Simulation summary

rearranged form of bare monoclinic HfO2(001), then modified (added HCl: 0.9 per nm²), recoil ejection of HfCl from the surface, kick along the outward normal to the group HfCl as a whole with ligands that it shared with its neighbours, which has 5 Hf-O and 1 Cl-Hf bonds to the surface and whose Hf lies 1.97 Å below the highest atom, 1.06 nm² cell at 0 K
functional: r2SCAN molecular dynamics
remark: not checked against measurements; it probably comes clear as an ion, and the cost of making it neutral is counted
outward kinetic energy left to the HfClO2 once it has escaped (estimated after a recoil of 18.75 eV): 0.02 eV